Computed values

Formula & Symmetry & System & Method & Remark & Result \\
\hline
(11-20) Mn$_2$Fe$_2$Co surface & R3m, #160 & 4.8 Å thin film & SevenNet-l3i5 (machine-learned potential) & - & surface energy 2.33 J/m² \\
(11-20) Eu$_2$H$_3$Br surface & P-3m1, #164 & 5.9 Å thin film & HSE06 & - & largest spin moment on one atom 6.728 μB \\
Sc2Ti6AsP3 & Amm2 & - & PET-OMAD-S (machine-learned potential) & - & volume 15.5 Å³ per atom \\
Mg$_4$Co & C2/c, #15 & Fe substitutional on Co, 1 of 6 replaced & WC & - & density of states within about 0.4 eV of the Fermi level 0.573 states/eV per atom; spin polarisation near the Fermi level -34.50 %; net spin moment of the cell 6.564 μB; largest spin moment on one atom 2.249 μB \\
Hf$_3$CrAl$_3$Ge$_2$ & P31m, #157 & neutral Hf self-interstitial, 27-atom supercell, referenced to the pure elements & AM05 & doubtful: it includes the strain energy of another functional's geometry & defect formation energy 3.88 eV \\
(1 1 1) Mn$_3$Ir surface & Pm-3m, #221 & 6.2 Å thin film & HSE06 & doubtful: the run may have ended in a false, metastable or unconverged electronic or spin state & density of states within about 0.2 eV of the Fermi level 0.347 states/eV per atom; spin polarisation near the Fermi level -21.32 %; largest spin moment on one atom 3.959 μB \\
MgLaPd & P-62m & (10-10) surface, 6.6 Å film & HSE06 & - & computed band gap 0.00 eV \\
LaTaN$_2$O & Fmm2, #42 & C substitutional on N (4-fold site), 1 of 12 replaced & SOGGA & - & computed gap between filled and empty levels 0.000 eV \\